With r²SCAN+rVV10, we obtain for the etch step (*O)2SiF2 + HF(g) + H2O(g) → (*O)SiF3 + *OH + H2O(g) (HF breaking the Si-O back bond, with H2O as the proton's relay; once the site has reacted with 1 HF) on non-crystalline SiO2 with free OH at an areal density of 1.4 nm⁻² (at the Si that starts bonded to F at 1.58, F at 1.58, O at 1.59 and O at 1.60 Å, whose 1.60 Å bond breaks, 1.45 nm² cell) (remark: one patch of a glass that a learned potential made; one site of one small amorphous model; the surface is metastable, as it has a lower form) a zero-point energy correction to the co-adsorption energy of the two reactant molecules of 0.17 eV and a change in zero-point energy from isolated reactants to isolated products of 0.09 eV.

Calculations on the etch step (*Ge)2(*GeH)Ge(OH) + H2O(g) + H2O(g) → (*Ge)2Ge(OH)2 + *GeH2 + H2O(g) (H2O breaking the Ge-Ge dimer bond, with a second H2O as the proton's relay) on Ge(100)-2×1 with each dimer capped by one OH and one H and all OH aligned along one side of the row (at the Ge that starts bonded to O at 1.80, Ge at 2.44, Ge at 2.45 and Ge at 2.51 Å, whose 2.51 Å bond breaks, 1.28 nm² cell) with r²SCAN+rVV10 yield a zero-point energy correction to the co-adsorption energy of the two reactant molecules of 0.19 eV and a change in zero-point energy from isolated reactants to isolated products of 0.00 eV.